Simulation summary

When TiCu2Ag2Al (Amm2) is calculated with LAK, the density of states within about 0.4 eV of the Fermi level is 0.359 states/eV per atom. When a neutral Ir vacancy in CaIr2SiGe (I4mm) (25-atom cell) is calculated with r2SCAN, the density of states within about 0.4 eV of the Fermi level is 0.314 states/eV per atom. We ran r2SCAN on In_Ga (11-fold site) in Ga5ZnY (P4/mmm) (1 in 20) and found that its lattice constant a is 4.420 Å, its lattice constant c is 6.853 Å, its mean distance from the doped site to its 11 nearest neighbours is 3.053 Å and its change in volume per atom is 1.425 %. We ran EV93 on OsCrTlO6 (P312) and found that its magnetic moment is 0.34 μB per atom. We ran MGGAC on a (010) film of AgAuCuSn (about 9 Å thick (on the ordered crystal's own axes)) and found that its calculated band gap is 0.00 eV. When the ScKO2 (11-20) surface (P6_3/mmc) (8.0 Å film) is calculated with HSE12 (remark: doubtful: it includes the strain energy of another functional's geometry), the surface energy is 1.06 J/m². When As4SeS3Br4 (Cm) is calculated with BEEF-vdW (remark: doubtful), the electron effective mass is 0.41 electron masses. We ran HISS on a (100)-cut slab of Mo4W4Nb3 (about 14 Å thick (on the ordered crystal's own axes), with Co for the outermost W) (remark: doubtful) and found that its magnetic moment is 0.31 μB per atom. We ran LDA on the GaY6Te5 (0 1 0) surface (C2/m) (19.2 Å film) and found that its density of states within about 0.2 eV of the Fermi level is 0.568 states/eV per atom. We ran LDA on BiIn2Sb3 (P-6m2) and found that its density of states within about 0.4 eV of the Fermi level is 0.532 states/eV per atom. When Na3BrI2 (Immm) is calculated with TASK, the calculated smallest direct gap is 6.666 eV. We ran r2SCAN on In3IrCa3Ge2 (P-62m) and found that its formation energy is -0.63 eV per atom. When the ZnBeTe2 (0 1 0) surface (Pna2_1) (16.5 Å film) is calculated with HLE17, the electron affinity is 3.77 eV. We ran PBEsol on the SnInZn (1 1 0) surface (F-43m) (18.6 Å film) and found that its work function is 4.16 eV. We ran SCAN on Sc substituting for Zr in ZrGeO4 (C2/c) (1 in 4) and found that its net spin moment of the cell is 1 μB and its largest spin moment on one atom is 0.084 μB. We ran r2SCAN on Sc5GeSeS4 (C2/m) and found that its calculated band gap is 0.00 eV. When Pb_As (site 2 of 3) in CuPt3Ca2As4 (C222) (1 in 12) is calculated with optB88-vdW (remark: doubtful: it includes the strain energy of another functional's geometry), the substitution energy is 1.03 eV. We ran LDA on BeAg2I4 (I-42m) and found that its hole mass (harmonic mean over directions) is 0.588 m_e. When SnCdGe2O6 (C2/c) is calculated with HSE06, the calculated smallest direct gap is 2.151 eV. We ran HSE06 on the beta-cobalt pyroarsenate (1 1 0) surface (9.9 Å film) (remark: doubtful: the cells may differ in a second way, such as a distortion that only some of them made, so their differences needn't come from the stated change) and found that its ionization energy is 7.95 eV. When Hf_Gd in GdH2O2Cl (P2_1/m) (1 in 4) is calculated with PET-OMat-S (machine-learned potential), the substitution energy is 1.58 eV. We ran LDA on the Co3Fe2 (0001) surface (R-3m) (8.1 Å film) and found that its density of states within about 0.2 eV of the Fermi level is 0.933 states/eV per atom, its spin polarisation near the Fermi level is -67.61 %, its largest spin moment on one atom is 2.608 μB, its magnetocrystalline anisotropy (positive for an easy axis) is 0.110 meV/atom and its orbital moment of the most magnetic element is 0.058 μB. When CsSnBiI4Br2 (Cc) is calculated with PBEsol, the density is 4.437 g/cm³, the mean distance to the nearest neighbour is 3.023 Å, the lattice constant a is 8.072 Å, the lattice constant b is 12.94 Å, the lattice constant c is 16.18 Å and the β of the conventional cell is 92.35 °. When V_P⁰ in FeMnZrP2 (I-4m2) (25-atom cell) is calculated with PBEsol, the density of states within about 0.4 eV of the Fermi level is 0.757 states/eV per atom, the spin polarisation near the Fermi level is -9.62 %, the net spin moment of the cell is 4.22 μB and the largest spin moment on one atom is 1.595 μB.